Calculated properties

Q: What does r2SCAN, with a core hole give for InO2Rb (R-3m) (element: In)?
A: The mean In 3d5/2 BE (with core hole) is 442.40 eV and the site-to-site spread in In 3d5/2 binding energy (max − min) is 0.00 eV.